Computed values

KIn<sub>2</sub>TiCl<sub>6</sub> (R3), -2% uniaxial strain parallel to [1-100]
functional: PBEsol+DMFT
largest lasting moment of a d shell in the paramagnet: 0.990 μB
largest instantaneous moment of a d shell: 1.387 μB

TiPt<sub>2</sub> (I4<sub>1</sub>/amd)
functional: DFT-PBEsol
volume: 14.9 Å³/atom

SrCaHf2O6 (P4/mmm)
functional: DFT (LDA)
calculated smallest direct gap: 3.871 eV

Hf3Ta4N7 (C2/m)
functional: HISS
calculated band gap: 0.00 eV

ordered Mg<sub>0.5</sub>Zn<sub>0.5</sub>Se (R3m)
functional: DFT-PBEsol
hole mass (harmonic mean over directions): 0.336 m_e
shear modulus (Hill average): 19.75 GPa
Young's modulus (Hill average): 52.92 GPa
elastic constant C11: 87.47 GPa
elastic constant C12: 40.32 GPa

W<sub>2</sub>Ni (I4/mcm)
functional: mBEEF
density of states within about 0.2 eV of the Fermi level: 1.004 states/eV per atom

As<sub>2</sub>OS<sub>2</sub> (C2/m)
functional: r2SCAN+D3(BJ)
remark: doubtful
hole mass (harmonic mean over directions): 0.987 m_e

KAsO3 (Immm)
functional: mBEEF
mean electron effective mass: 0.60 m_e

AlAs
functional: SCAN
hole mass (harmonic mean over directions): 0.260 m_e

IrCo<sub>3</sub>Ni<sub>2</sub> (Amm2)
functional: SevenNet-0 (machine-learned potential)
shear modulus (Hill average): 64.94 GPa
Young's modulus (Hill average): 176.1 GPa
Poisson's ratio (Hill average): 0.356
longitudinal speed of sound in a polycrystal: 4.982 km/s
transverse speed of sound in a polycrystal: 2.359 km/s
elastic Debye temperature: 349.7 K

Sn<sub>3</sub>Si<sub>2</sub>GeN<sub>8</sub> (Cm), under 2.5 GPa
functional: DFT-PBEsol
lowest optical phonon at the zone centre (negative if imaginary): 100.2 cm⁻¹

V<sub>2</sub>TaC<sub>2</sub> (C2/c)
functional: BEEF-vdW
density of states within about 0.2 eV of the Fermi level: 0.587 states/eV per atom